CrSb2 [#2] was studied in r²SCAN, where its density of states at the Fermi energy equals 0.17 per eV per atom.